## Si dangling bond (backed by two Ge and one O) with added OH near the interface of HfO2/SiO2 on Si0.75Ge0.25(001) strained to Si, 0.4 Å into the Si0.75Ge0.25 from interface 4, the lower (001) face of Si0.75Ge0.25 against SiO2
HISS results
remark: one site in one model; shallow levels aren't counted; a lower structure may be missing
lowest-energy charge state over the entire Si0.75Ge0.25 bandgap: 0.00 e

## an O vacancy near the interface of SiO2 on Si0.75Ge0.25(110) strained to Si, 5.5 Å into the amorphous SiO2 from interface 2, at a site bonded to 2 Si
DFT-r2SCAN results
remark: one site in one model; shallow levels aren't counted
lowest-energy charge state over the entire Si0.75Ge0.25 bandgap: 0.00 e